DFT results

Formula	System	Theory	Remark	Result
F⁻-assisted hydrolysis of the Si–Si bond in the silicon cluster model Si(SiH3)2(OH)-SiH3 in aqueous solution	3 additional explicit water molecules, 1 M etchant, direct pathway without adduct formation	LC-ωPBE-D3(BJ)/SMD//B3LYP-D4	this method missed its lab check	activation free energy at 25 °C (largest rise from the reactants or any earlier minimum) 102.0 kJ/mol; log₁₀(k_TST/s⁻¹) per bond (25 °C, [etchant] = 1 M) -5.1
the aqueous cleavage of the Si-O bond of Si(CH3)(OH)2-OSiH3 (a cluster model of a low-k organosilicate) by H3PO4	3 further explicit waters, etchant at 1 mol/L, associative path	r2SCAN-D4/SMD//B3LYP-D4	this method missed its lab check	activation free energy at 25 °C (largest rise from the reactants or any earlier minimum) 75.2 kJ/mol; log₁₀(k_TST/s⁻¹) per bond (25 °C, [etchant] = 1 M) -0.4
Si–O bond cleavage in Si(OH)2F-OSi(OH)3 (a cluster model of SiO2) by HF in aqueous solution	3 additional explicit water molecules, 1 M etchant, associative mechanism	LC-ωPBE-D3(BJ)/SMD//B3LYP-D4	this method missed its lab check	activation free energy at 25 °C (largest rise from the reactants or any earlier minimum) 44.8 kJ/mol; log₁₀(k_TST/s⁻¹) per bond (25 °C, [etchant] = 1 M) 4.9
aqueous cleavage of the Si-P bond of SiH2(OH)-PH2 (a cluster model of phosphorus-doped silicon) by OH⁻	3 additional explicit water molecules, 1 M etchant, associative mechanism	PBE0-D3(BJ)/SMD//B3LYP-D4	this method missed its lab check	activation free energy at 25 °C (largest rise from the reactants or any earlier minimum) 57.9 kJ/mol; log₁₀(k_TST/s⁻¹) per bond (25 °C, [etchant] = 1 M) 2.7
cleavage of the Si–Br bond by water, assisted by HF, in the Si(SiH3)3–Br cluster model of halogen-etched silicon in aqueous solution	3 additional explicit water molecules, 1 M etchant, associative mechanism	ωB97M-V/SMD//B3LYP-D4	this method missed its lab check; rough, as its top isn't a saddle	activation free energy at 25 °C (largest rise from the reactants or any earlier minimum, on or off the pathway) 49.1 kJ/mol; log₁₀(k_TST/s⁻¹) per bond (25 °C, [etchant] = 1 M) 4.2; log_10 of the second-order transition-state theory rate constant per bond in M⁻¹ s⁻¹ (25 °C, dilute limit) 6.0
Si–O bond cleavage in Si(OSiH3)F2-OSiH3 (a cluster model of SiO2) by H2O2 in aqueous solution with the reagent's O–O bond left intact	3 additional explicit water molecules, 1 M etchant, associative mechanism	LC-ωPBE-D3(BJ)/SMD//B3LYP-D4	this method missed its lab check	activation free energy at 25 °C (largest rise from the reactants or any earlier minimum) 79.3 kJ/mol; log₁₀(k_TST/s⁻¹) per bond (25 °C, [etchant] = 1 M) -1.1
the aqueous cleavage of the Si-Si bond of SiH2(OH)-SiF3 (a cluster model of silicon) by water	3 further explicit waters, in pure water, associative path	r2SCAN-D4/SMD//B3LYP-D4	this method missed its lab check	activation free energy at 25 °C (largest rise from the reactants or any earlier minimum) 55.0 kJ/mol; log10 of the per-bond transition state theory rate in s⁻¹ at 25 °C in pure H2O 3.2
aqueous cleavage of the Si-O bond of Si(OH)3-OCH3 (a cluster model of deposited SiO2) by HF	3 additional explicit water molecules, 1 M etchant, associative mechanism	ωB97M-V/SMD//B3LYP-D4	this method missed its lab check	activation free energy at 25 °C (largest rise from the reactants or any earlier minimum) 63.5 kJ/mol; log₁₀(k_TST/s⁻¹) per bond (25 °C, [etchant] = 1 M) 1.7; log_10 of the second-order transition-state theory rate constant per bond in M⁻¹ s⁻¹ (25 °C, dilute limit) 1.7
aqueous cleavage of the Hf-O bond of Hf(OH)3-OAl(OH)2(H2O) (a cluster model of doped or mixed HfO2) by HF with H3O⁺	microsolvated by 3 additional H2O, c(preassociated etchant) = 1 mol/L, entering ligand first adds to the metal center	ωB97M-V/SMD//B3LYP-D4	this method missed its lab check; the metal has fewer neighbors than in many solids, so may react far more easily than its film; the metal may hold too few waters; ωB97M-V's barriers on metals are below measured ones; forms with a further bridge, which can be much lower, were left out	activation free energy at 25 °C (largest rise from the reactants or any earlier minimum) 41.0 kJ/mol; lg(k/s⁻¹) per bond from Eyring theory at 25 °C and c(preassociated etchant) = 1 mol/L 5.6
the aqueous oxidation of the Si-H bond of Si(GeH3)(SiH3)(OH)-H (a cluster model of SiGe) by peracetic acid	3 further explicit waters, etchant at 1 mol/L, a second alternative to the lowest path found, one-step oxidation	r2SCAN-D4/SMD//B3LYP-D4	this method missed its lab check	activation free energy at 25 °C (largest rise from the reactants or any earlier minimum) 64.6 kJ/mol
hydrolytic cleavage of the Si–O bond in aqueous Si(OH)F2-OH	pure water, 3 explicit water molecules added, associative alternative to the lowest pathway identified	ωB97M-V/SMD//B3LYP-D4	this method missed its lab check; the vibrations don't confirm a saddle	activation free energy at 25 °C (largest rise from the reactants or any earlier minimum) 69.6 kJ/mol
Ge–O bond cleavage in GeF3-OGe(OH)3 (a cluster model of GeO2) by HF in aqueous solution	extra explicit waters: 3, etchant: 1 M, mechanism: associative, path: alternative to the lowest found	ωB97M-V/SMD//B3LYP-D4	this method missed its lab check; rough, as a constrained structure stands in for a saddle	activation free energy at 25 °C (largest rise from the reactants or any earlier minimum) 32.7 kJ/mol